Computed values

r²SCAN run on BaGeO2 [P-1, triclinic] finished: heat of formation = -2.3 eV/atom
r²SCAN+rVV10 run on Bi5Ta3 [P6/mmm, hexagonal] finished: net spin moment = 0.0 μB per atom
r²SCAN+rVV10 run on TaIrRuSe6 [Cm, monoclinic] finished: volume = 20 Å³ per atom
r²SCAN run on HgBaNaSb [P4/nmm, tetragonal], (101) face finished: surface energy per unit area = 0.4 J/m^2
r²SCAN run on Mn2MoIn [Fm-3m] finished: net spin moment = 1.4 μB per atom
r²SCAN run on NbFeCaSrO6 [Cc, monoclinic] finished: net spin moment = 0.0 μB per atom
r²SCAN+rVV10 run on Nb4CoSiTe2Se2 [Ibam, orthorhombic] finished: heat of formation = -0.7 eV/atom
HSE run on Cs2LiCu3F12 [R-3m] finished: maximum on-site magnetic moment = 1.29 Bohr magnetons, magnetisation μ0M = 0.00 T, magnetic energy difference ΔE = E_other − EFM (lowest-energy other order) = -59 meV per magnetic atom